[rev-vdW-DF2] Pd2AuZn6 in P-62m: ΔHf = -0.28 eV per atom
[PBEsol] Lu2Al2GaN5 in R-3m: ΔHf = -1.18 eV per atom
[PBEsol] BeZn2STeSe in C2: ΔHf = -0.61 eV per atom
[HSE06] YRu2RhB2 in Cmmm (remark: doubtful: it includes the strain energy of another functional's geometry): ΔHf = -0.74 eV per atom
[BEEF-vdW] CaYAuTe3 in Cmcm: ΔHf = -1.12 eV per atom
[vdW-DF2] Sb2OSe2 in Cmc21: ΔHf = -0.60 eV per atom
[PBEsol] Mg2GeO4 in Cmc21: ΔHf = -2.32 eV per atom
[r²SCAN] CsMg4P2As in P4/mmm: ΔHf = -0.81 eV per atom
[MACE-MPA-0+D3(BJ) (machine-learned potential)] InGa2TeSSe in Cm: ΔHf = -0.45 eV per atom
[vdW-DF3-opt2] Li2PbGeSe4 in I-42m: ΔHf = -0.76 eV per atom
[MACE-MPA-0 (machine-learned potential)] Fe2AsPTe2 in P-1: ΔHf = -0.26 eV per atom
[optB86b-vdW] Sr2Pd3 in Immm (remark: doubtful: it includes the strain energy of another functional's geometry): ΔHf = -0.61 eV per atom
[r²SCAN] Cu2CdSnS2Se2 in Fmm2: ΔHf = -0.49 eV per atom
[r²SCAN] anatase-type TaNO: ΔHf = -2.10 eV per atom
[LDA] Cu2HgSiS4 in Pmn21: ΔHf = -0.64 eV per atom
[PBEsol] Cu2InAlO4 in P2/m: ΔHf = -1.61 eV per atom
[WC] K2Pb2S3 in C2/m: ΔHf = -0.78 eV per atom
[MACE-MPA-0 (machine-learned potential)] NbRu2In in Fm-3m: ΔHf = -0.26 eV per atom
[WC] GaInSSe in R3m (remark: doubtful: it includes the strain energy of another functional's geometry): ΔHf = -0.42 eV per atom
[r²SCAN] Pd5CdSe in P4/mmm: ΔHf = -0.33 eV per atom
[PBEsol] Zn2TiO4 in Imma: ΔHf = -2.15 eV per atom [observed: Zn2TiO4 (Fd-3m): formation enthalpy -393.1 kcal/mol (298 K)]
[HSE06] YCu4Zn2 in I4/mmm: ΔHf = -0.24 eV per atom
[HSE06] CuAlBi in P63mc: ΔHf = 0.13 eV per atom
[WC] Al6P5As in P-4m2: ΔHf = -0.58 eV per atom
[r²SCAN] HfPt3Zr4N2 in Fmmm: ΔHf = -0.55 eV per atom
[SG4] In2Ga3PAs4 in R3m: ΔHf = -0.21 eV per atom
[r²SCAN] MgZn4SeS2Te2 in Cm: ΔHf = -0.89 eV per atom
[r²SCAN] Y2GaSb4 in P-4m2: ΔHf = -0.74 eV per atom
[PBEsol] RbLiCdSeS in C2221: ΔHf = -1.05 eV per atom
[PET-OMat-S (machine-learned potential)] Nb3Ru6MnFe2 in Immm: ΔHf = -0.09 eV per atom
[rVV10] DyGeTe3 in P-31m: ΔHf = -0.68 eV per atom
[LDA+SOC] Ag2ZnSnS3Se in Cm (remark: doubtful: it includes the strain energy of another functional's geometry): ΔHf = -0.37 eV per atom